DFT results

SevenNet-l3i5 (machine-learned potential) run on Y4ZrCu (space group P4/mmm) finished: C44 = 19.50 GPa, VRH Poisson's ratio = 0.360, longitudinal wave speed cL in a polycrystal = 3.900 km/s, transverse wave speed cT in a polycrystalline solid = 1.823 km/s, Debye temperature ΘD from the average sound velocity = 203.3 K
r²SCAN run on MnPtNi2 (space group P4/mmm) finished: softest optical mode frequency at q = 0 (negative if unstable) = 159.8 cm^-1